First-principles data

* cubic mercury sulfide [#221]: r2SCAN electronic DOS in a window of about ±0.2 eV centered on the Fermi energy 0.967 states/eV per atom, average Fermi velocity 4.070 10⁵ m/s
* rhombohedral AlPtSr$_{2}$ [#160], biaxial ε$_{∥}$ = -1.2%, (0001) plane: r2SCAN electronic DOS in a window of about ±0.2 eV centered on the Fermi energy 0.741 states/eV per atom, average Fermi velocity 4.475 10⁵ m/s, strain energy 2.435 meV atom⁻¹, average of the two in-plane principal stresses (tension taken as positive) -0.965 GPa
* triclinic Co$_{2}$Cu$_{4}$Ni [#1], with the lattice vectors of Co$_{2}$PtCu$_{4}$: r2SCAN electronic DOS in a window of about ±0.2 eV centered on the Fermi energy 0.609 states/eV per atom, spin polarization ratio near the Fermi energy -49.26 %, largest on-site spin moment 1.967 Bohr magnetons
* monoclinic Au$_{2}$Ga$_{2}$Ni$_{3}$ [#12], with the lattice vectors of Pd$_{3}$Au$_{2}$Ga$_{2}$: optB88-vdW electronic DOS in a window of about ±0.2 eV centered on the Fermi energy 0.613 states/eV per atom